Computed values

In2AlP3 (Cc) was studied in DFT-r2SCAN, where its volume equals 24 Å³/atom. Within DFT-r2SCAN, HfMn3Pd12 (Im-3m, no. 229) is found to have a volume of 15 Å³/atom. Within DFT-r2SCAN, inverse trirutile Mn2TeO6 (P21/c) is found to have a volume of 11 Å³/atom. Within DFT-r2SCAN, PbBiO2Br (I4mm) is found to have a volume of 21 Å³/atom. Co2TeSeBr2 (Pmm2, no. 25) was studied in r2SCAN+rVV10, where its volume equals 22 Å³/atom. Within DFT-r2SCAN, Zr5VSb2 (I4/mcm) is found to have a volume of 22 Å³/atom. Within r2SCAN+rVV10, I-Cu2MoS4 (I-42m) is found to have a volume of 21 Å³/atom. TlGdW2O8 (C2/c, no. 15) was studied in r2SCAN+U, where its volume equals 14 Å³/atom.